DFT results

According to PET-MAD-S 1.6 (machine-learned potential), As2BeGe (space group R3m, No. 160) has an elastic stiffness coefficient c44 of 44.26 GPa.